r2SCAN ΔSCF on r2SCAN+rVV10 geometries gives a surface Hf atom (bonded to 6 O; 1.9 Å below the surface's top heavy atom; one of 6 alike) of hydroxylated monoclinic HfO2(-111), with 2.3 terminal OH and 2.3 bridging OH per nm² (remark: its lab check passed, but had no case like this; less sure for a transition metal in a compound) a Hf 4f7/2 chemical shift referenced to the substrate's own Hf 4f7/2 line of 0.19 eV, an initial-state component of the Hf 4f7/2 binding energy shift with respect to the substrate line of 0.09 eV and a final-state relaxation term in BE(Hf 4f7/2) − BE(substrate Hf 4f7/2) of 0.10 eV.